In-Ga-Zn oxide (amorphous, 3:1:2 metal atomic ratio), In atom (bonded to 4 O and 1 H; to 5 O without the defect; 1.92 Å from the defect) at interstitial H (charge -1; as H on metal; nearest metals Ga at 1.7 Å, In at 1.9 Å, In at 2.3 Å, Zn at 3.2 Å and Ga at 3.5 Å) | HSE06 on r²SCAN geometries (remark: such values missed their lab check, which had only other elements; a learned potential made the glass; usually not the lowest form at this charge) | quadrupole coupling C_Q of ¹¹⁵In: 178 MHz
amorphous InGaO_x (In/Ga = 3/1), O atom (neighbours Ga at 1.85 Å (which has 3 O), In at 2.23 Å (5 O), In at 2.27 Å (6 O); 3.12 Å from the defect) at an O vacancy with one H 2.6 Å away (charge 0; as H on metal; the missing O was bonded to 2 In and 1 Ga; the metals nearest to the vacant site are Ga at 1.9 Å, In at 2.3 Å, In at 2.3 Å, Ga at 3.0 Å and In at 3.4 Å) | r2SCAN meta-GGA (remark: not checked against measurements; a learned potential made the glass; this form is never the stable one in HSE06) | isotropic ¹⁷O hyperfine coupling: -46.9 MHz | principal ¹⁷O hyperfine value (smallest in size): -32.4 MHz | principal ¹⁷O hyperfine value (middle in size): -32.8 MHz | principal ¹⁷O hyperfine value (largest in size): -75.7 MHz